Within r²SCAN, Ba4InGe (P-1) is found to have a magnetic moment on the indium atom of -0.17 μB.
InScCl₆ (C2) was studied in r²SCAN+rVV10, where its m_e*[010] equals 2.1 mₑ, its electron effective mass along a direction 3° from [100] equals 2.1 mₑ and its electron effective mass at 3° from the normal to the ab plane equals 18 mₑ.
Sn₄GaIn (Immm) was studied in r²SCAN, where its real relative permittivity (n² − k²) at 633 nm equals -37 and its dielectric loss factor ε″ at 633 nm wavelength equals 24.
Au₂RuLa₆ (P2₁/c) was studied in r²SCAN, where its density of electronic states at ε_F equals 0.99 per eV per atom.